## gaseous ReI⁻, anion of: rhenium monoiodide
ωB97M-V//ωB97X-D3(BJ) results
2S+1 (ground state): 6

## gaseous AlH(NEt2)⁺, cation of: (diethylamido)hydridoaluminium
ωB97M-V//ωB97X-D3(BJ) results
2S+1 (ground state): 1

## gaseous AuS⁻, anion of: gold monosulfide
ωB97M-V//ωB97X-D3(BJ) results
2S+1 (ground state): 1

## gaseous SnF(OH), name: fluoro(hydroxo)tin
ωB97M-V//ωB97X-D3(BJ) results
2S+1 (ground state): 1

## gaseous Ge(mmp)2, mmp: 1-methoxy-2-methyl-2-propoxo
ωB97M-V//PBE0-D3(BJ) results
ground-state 2S+1: 1

## gaseous Mo(NtBu)Cl, name: (tert-butylimido)chloromolybdenum
ωB97M-V//ωB97X-D3(BJ) results
2S+1 (ground state): 4

## gaseous Ni(MeCp)⁻, anion of: (methylcyclopentadienyl)nickel
ωB97M-V//ωB97X-D3(BJ) results
remark: a ground state's spin is unsure
2S+1 (ground state): 3

## gaseous MoH4⁺, rearranged, cation of: molybdenum tetrahydride
ωB97M-V//ωB97X-D3(BJ) results
2S+1 (ground state): 4

## gaseous SiH2I
ωB97M-V//ωB97X-D3(BJ) results
multiplicity of the electronic ground state: 2

## gaseous Co(iPr-fmd)3, iPr-fmd: N,N'-diisopropylformamidinato
ωB97M-V//PBE0-D3(BJ) results
ground-state 2S+1: 1

## gaseous MoO, name: molybdenum monoxide
ωB97M-V//ωB97X-D3(BJ) results
2S+1 (ground state): 5

## gaseous CuI
ωB97M-V//PBE0-D3(BJ) results
ground-state 2S+1: 1

## gaseous Rh(OMe)2⁻, rearranged, anion of: dimethoxorhodium
ωB97M-V//ωB97X-D3(BJ) results
2S+1 (ground state): 3

## gaseous MoCl
ωB97M-V//PBE0-D3(BJ) results
ground-state 2S+1: 6

## gaseous Mo(CO)2(NO)⁺, cation of: dicarbonyl(nitrosyl)molybdenum
ωB97M-V//ωB97X-D3(BJ) results
2S+1 (ground state): 1

## gaseous InCl2
ωB97M-V//ωB97X-D3(BJ) results
multiplicity of the electronic ground state: 2